Simulation summary

## bare (110) face of tungsten, reaction SiMe3(NHSiMe3) → C6H18NSi2* + H* (by C-H scission; SiMe3(NHSiMe3) = hexamethyldisilazane), 1.13 nm² cell, gas at 10 Pa
transition-state theory on optB88-vdW//r²SCAN+rVV10 results
remark: r2SCAN+rVV10 missed its lab check on sticking probabilities
Arrhenius activation energy for reaction from the adsorbed state (250 °C): 0.27 eV
decadic logarithm of the rate coefficient in s⁻¹ for reaction out of the adsorbed state at 250 °C: 9.9
base-10 logarithm of the reverse rate coefficient in s⁻¹ at 250 °C: -2.1
decadic logarithm of the reaction probability per incident molecule at 250 °C: -2.5

## tetragonal (P42/nmc) Hf0.5Zr0.5O2 with Mg on 3.12% of the cation sites and compensating vacancies on 1.56% of the O sites, clamped to the polar phase's (111) plane at -3% biaxial strain, in its own lowest orientation, one quasi-random Zr16Hf15MgO63 cell
GGA-PBEsol results
remark: the same calculation in r2SCAN+rVV10 missed its lab check; the tetragonal cell is distorted, and is tetragonal only on average
⟨ε^S⟩, static relative permittivity: 23.1
strain-clamped static relative permittivity normal to the film, c axis at about 55° to the normal: 20.3
lowest principal static dielectric constant at constant strain: 17.4
intermediate principal clamped static permittivity ε^S: 23.2
highest principal component of the static clamped-strain permittivity: 28.6

## free pair of neutral calcium and bismuth atoms, lowest electronic state found, relative to the separate atoms
scalar-relativistic CCSD(T) results
remark: not checked against measurements
interaction energy ΔE_int at 0.4 Å: 4401.7 eV
interaction energy ΔE_int at 0.45 Å: 3126.5 eV
interaction energy ΔE_int at 0.5 Å: 2290.1 eV
interaction energy ΔE_int at 0.6 Å: 1306.9 eV
interaction energy ΔE_int at 0.7 Å: 771.3 eV
interaction energy ΔE_int at 0.8 Å: 475.2 eV

## amorphous InGaZnO4 of low density (4.75 g/cm³), O atom (bonded to 2 In and 1 Ga; 3.00 Å from the defect) at interstitial H (charge -1; as H on metal; nearest metals Zn at 1.6 Å, In at 2.5 Å, Zn at 2.7 Å, Zn at 3.0 Å and In at 3.1 Å)
LAK on r²SCAN geometries results
remark: such values missed their lab check; a learned potential made the glass; usually not the lowest form at this charge; includes a lasting rearrangement of the glass
¹⁷O quadrupolar coupling constant C_Q: 5.02 MHz

## cubic RuAl (ruthenium aluminide) (Pm-3m), freestanding (110) thin film (t = 1.05 nm), 5 atomic layers, with 7.9 F atoms/nm² adsorbed in an ordered layer on the top face
RPBE on rescaled r²SCAN geometries results
remark: not checked against measurements
adsorption energy per F atom relative to ½ F2 (negative = bound, no ZPE): -3.26 eV

## adsorbed CH2C(C)OH on Ir(211)
RPBE//rev-vdW-DF2 results
remark: the same calculation in rev-vdW-DF2 missed its lab check
formation energy (gas-phase references: CH4, H2O, H2): 3.98 eV

## gas-phase fragmentation of the IrCl(PF3)⁻ anion to IrCl⁻ and neutral PF3
ωB97M-V//ωB97X-D3(BJ) results
remark: not checked against measurements; a ground state's spin is unsure
E_diss at 0 K: 3.82 eV

## HF/monoclinic ZrO2(001) adsorption system, bare surface, coverage 0.93 per nm², reacted: split into F (on Zr) and H (on O), 1 F-H bond opened
HSE06-D3//r²SCAN+rVV10 results
remark: not checked against measurements; the surface is metastable, as it has a lower form
adsorption energy of the reacted state relative to the gas-phase molecule (negative if exothermic): -3.05 eV

## low-k organosilicate glass (SiCOH) with a 1:1 CH3:Si ratio (Si22C22O33H66 supercell), one CO molecule
rev-vdW-DF2 on r²SCAN+rVV10 geometries results
remark: not checked against measurements; the glass is a bond-switching model
insertion energy at the most favorable site (from the gas phase, negative when bound, median across 5 cells): -0.20 eV

## gas-phase ion-pair formation e⁻ + ScCl2(OiPr) → ScCl(OiPr)⁺ + Cl⁻ + e⁻
r²SCAN-D4//ωB97X-D3(BJ) results
remark: not checked against measurements
Eth (thermochemical, 0 K): 7.82 eV

## amorphous Ga2O3, O atom (neighbours Ga at 1.86 Å (which has 5 O), Ga at 1.89 Å (4 O), Ga at 1.91 Å (5 O); 2.31 Å from the defect) at an O vacancy (charge +2; the missing O was bonded to 4 Ga; nearest metals Ga at 1.9 Å, Ga at 2.1 Å, Ga at 2.4 Å, Ga at 2.6 Å and Ga at 3.1 Å)
r2SCAN meta-GGA results
remark: not checked against measurements; a learned potential made the glass; without the cell's charged background, about 0.2 eV higher per unit of positive charge; with the core hole its sign may differ
initial-state chemical shift of the O 1s binding energy from its mean in the defect-free film: 0.38 eV
O 1s binding energy shift in the initial-state approximation, relative to the same atom without the defect: 0.78 eV

## alpha-quartz silica (P3221), nearest-neighbor Ge_Si–P_Si pair, charge 0, spin 1/2, about C1 symmetry, nucleus: Ge with 4 O at 1.78 to 2.12 Å, part of the defect and with the most spin
PBEsol on HSE06 geometries results
remark: this charge is never the stable one; the isotropic part lacks core polarization
a_iso(⁷³Ge): -834 MHz
⁷³Ge dipolar hyperfine constant T (A∥ = a_iso + 2T): -13.1 MHz

## wurtzite AlN co-doped with Mg (12.5% of cation sites) and Ge (12.5% of cation sites), stress-free, one quasi-random Al36Mg6Ge6N48 cell
DFT-LDA results
longitudinal wave velocity along the c axis at constant electric displacement: 10.00 km/s

## the reaction Ti(HN(CH3)2)(NH2)* → Ti(NH2)* + HN(CH3)2* on N/Ti-terminated TiN(100)
rev-vdW-DF2 results
remark: this method puts whole depositions too far uphill
reaction energy for separately adsorbed reactants and products: 0.41 eV

## gas-phase dissociative electron attachment e⁻ + SeMe(CF3) → Se(CF3)⁻ + CH3
ωB97M-V//ωB97X-D3(BJ) results
remark: not checked against measurements
Eth (thermochemical, 0 K): -0.10 eV

## H-covered 4H-SiC(11-20), reaction H* + H* → H2(g) (recombinative desorption) at two bonded surface atoms (Si-H and C-H), 1.07 nm² cell
rev-vdW-DF2//r²SCAN+rVV10 results
remark: r2SCAN+rVV10 missed its lab check on barriers
energy barrier: 3.37 eV
reverse barrier from the adsorbed products: 0.60 eV